Task: estimate the DFT (PBEsol) result for ZrHf3Al2C2 (space group P3m1).
Answer: calculated electronic band gap 0.0 eV

Q: What does DFT (PBEsol) give for Sr₄SbBiO (space group I4mm)?
A: The calculated electronic band gap is 0.9 eV.